| formula | symmetry | theory | elastic tensor component C11 [GPa] | elastic tensor component C12 [GPa] | elastic tensor component C13 [GPa] | elastic tensor component C22 [GPa] | elastic tensor component C23 [GPa] | elastic tensor component C33 [GPa] |
|---|---|---|---|---|---|---|---|---|
| BaZnCo2F8 | P-1, triclinic | r2SCAN+U | 70.6 | 42.2 | 48.4 | 89.3 | 47.0 | 91.7 |